First-principles data

PET-OMat-S (machine-learned potential) run on MgYNi2Si2 (space group P-3m1) finished: shear modulus (Hill average) = 60.79 GPa, Young's modulus (Hill average) = 154.0 GPa, elastic constant C11 = 225.7 GPa, elastic constant C12 = 78.41 GPa, elastic constant C13 = 60.05 GPa, elastic constant C33 = 158.9 GPa
GGA-PBEsol run on orthorhombic F4Zr (space group Fddd, No. 70), in the unit cell of PtF4 finished: static dielectric constant = 13
HSE06 run on hexagonal GaHf2O (space group P63/mmc, No. 194) finished: density of states within about 0.2 eV of the Fermi level = 0.442 states/eV per atom, shear modulus (Hill average) = 88.82 GPa, Young's modulus (Hill average) = 225.0 GPa, elastic constant C11 = 282.6 GPa, elastic constant C12 = 83.54 GPa, elastic constant C13 = 118.7 GPa
LDA run on rhombohedral Be2SSe4Zn3 (space group R3m, No. 160), at 6 GPa finished: theoretical band gap = 1.9 eV
GGA-PBEsol run on rhombohedral AgBiBr6Li2 (space group R3, No. 146), in the unit cell of Li2AgBiCl6 finished: lowest optical phonon at the zone centre (negative if imaginary) = 35.72 cm⁻¹, mean electronic relative permittivity = 5.650, long-wavelength refractive index (mean over directions) = 2.377, birefringence (extraordinary less ordinary index) = -0.083
PET-OMat-S (machine-learned potential) run on rhombohedral AlN4Sc2Y (space group R-3m, No. 166), (10-10) in-plane biaxial strain of -1.6% finished: energy relative to the unstrained cell = 7.531 meV/atom, mean in-plane stress, positive in tension = -6.689 GPa
r²SCAN run on monoclinic ordered Sn2.5Ge1.5C (space group Cm, No. 8) finished: formation energy = 0.5 eV/atom
PET-OMAD-S (machine-learned potential) run on In2GaAlAs4 (space group Amm2) finished: formation energy = -0.3 eV/atom
PET-OMAD-S (machine-learned potential) run on rhombohedral HfNb4 (space group R-3m, No. 166), in the unit cell of TiNb4 (remark: without LO-TO splitting) finished: highest zone-center phonon frequency = 182 cm-1
r²SCAN run on CaCu2SiO4 (space group I-42m) finished: mean electron effective mass = 0.41 m_e
HISS run on orthorhombic BaO6V2 (space group C222, No. 21) finished: volume = 16 Å³/atom
r²SCAN run on orthorhombic AuIrMnPt (space group Pmmm, No. 47), in the unit cell of TiIrPtAu finished: density of states within about 0.2 eV of the Fermi level = 0.867 states/eV per atom, mean Fermi velocity = 3.777 10⁵ m/s, spin polarisation near the Fermi level = 21.51 %, largest spin moment on one atom = 4.092 μB
PET-OMAD-S (machine-learned potential) run on trigonal HgPbSSe (space group P3m1, No. 156) finished: volume = 28 Å³/atom
GGA-PBEsol run on cubic Ge3P4 (space group Fd-3m, No. 227) finished: formation energy = 0.2 eV/atom
MS1 run on cubic Ag3V (space group Pm-3m, No. 221), in the unit cell of VPd3 finished: net magnetic moment = 0.9 μB/atom
r²SCAN run on orthorhombic Ag2HfSe3 (space group Imm2, No. 44) (remark: doubtful) finished: mean electron effective mass = 0.68 m_e